Simulation summary

At the r2SCAN+rVV10 level, the band of the Si-O stretch of O bonded to Mo and Si (mixed with the Mo-O stretch of O bonded to Mo and Si; one mode per cell) at the reacting site after the step O-MoOCl3* + NH3 → O-MoOCl2(NH2)* + HCl (earlier: MoOCl4 binds at O-H and loses Cl as HCl) on α-cristobalite SiO2(101) slab bearing 4.9 single silanols (≡Si-OH) per square nanometer of surface (1.6 nm² cell) (remark: such values missed their lab check in r2SCAN+rVV10; the product may have lower forms) shows a harmonic normal-mode frequency of 1013 cm⁻¹ and a harmonic vibrational frequency upon H-to-D isotopic substitution of 1006 cm⁻¹.
According to r2SCAN+rVV10, the band of the in-plane vibration of H bonded to three Ru (the higher in wavenumber of 2 such; one mode per cell) at the reacting site after the step OMe* → H2C=O* + H* (earlier: OMe is adsorbed alone) on bare ruthenium (0001) substrate (1.0 nm² cell) (remark: such values missed their lab check in r2SCAN+rVV10; the product may have lower forms) has a harmonic normal-mode frequency of 861 cm⁻¹ and a harmonic vibrational frequency upon H-to-D isotopic substitution of 610 cm⁻¹.
According to r2SCAN+rVV10, the band of the torsion of OH bonded to Ga (one mode per cell) at the reacting site after the step O-H* + AlMe3 → O-AlMe2* + CH4 on amorphous InGaZnO4 slab bearing 6.9 OH per square nanometer of surface (1.2 nm² cell) (remark: such values missed their lab check in r2SCAN+rVV10; one small patch, and a learned potential made the glass; the product may have lower forms) has a harmonic normal-mode frequency of 398 cm⁻¹ and a harmonic vibrational frequency upon H-to-D isotopic substitution of 292 cm⁻¹.
According to r2SCAN+rVV10, a gain peak (mostly the wag of CH2 bonded to Al and C) in the infrared difference spectrum (after less before, reacting groups only, field normal to the surface, 20 cm-1 line width) of the step O-H* + AlEt3 → O-AlEt2* + C2H6 on hydroxylated monoclinic HfO2(-111), with 2.3 terminal OH and 2.3 bridging OH per nm² (1.3 nm² cell) (remark: such values missed their lab check in r2SCAN+rVV10; the product may have lower forms) has a harmonic normal-mode frequency of 1209 cm⁻¹.
According to r2SCAN+rVV10, the band of the symmetric Ge-H stretch of GeH3 bonded to Ge (one mode per cell) at the reacting site after the step Ge2H6(g) → Ge2H5* + H* (at the two atoms of one dimer (bare Si and bare Si)) on Si(001)-(2×1) surface terminated with hydrogen except at the reaction site (2.4 nm² cell) (remark: the product may have lower forms) has a harmonic normal-mode frequency of 2126 cm⁻¹, a fundamental frequency in the Morse oscillator model of 2049 cm⁻¹ and a harmonic vibrational frequency upon H-to-D isotopic substitution of 1507 cm⁻¹.
At the rev-vdW-DF2 level, the band of the antisymmetric Hf-N stretch of NH2 bonded to Hf (2 modes per cell) at the reacting site after the step N-HfCl(NH2)2* + NH3 → N-Hf(NH2)3* + HCl (earlier: HfCl4 binds at N-H and loses Cl as HCl, then NH3 replaces the grafted group's Cl with NH2, releasing HCl (twice)) on β-Si3N4(0001) with 6.0 NH2 and 6.0 NH per nm² (1.5 nm² cell) (remark: such values missed their lab check in r2SCAN+rVV10; the product may have lower forms; less sure, as it couples to atoms that were held) shows a mean harmonic wavenumber weighted by IR intensity of 509 cm⁻¹.
According to rev-vdW-DF2, the band of the rock of CH3 bonded to N (mixed with the antisymmetric deformation of CH3 bonded to N; the highest in wavenumber of 3 such; 3 modes per cell) at the reacting site after the step Si-H* + Hf(NMe2)4 → Si-Hf(NMe2)3* + HNMe2 on 4H-SiC(0001) slab with one H adsorbed on every first-layer Si atom (1.0 nm² cell) (remark: the product may have lower forms) has a mean harmonic wavenumber weighted by IR intensity of 1234 cm⁻¹.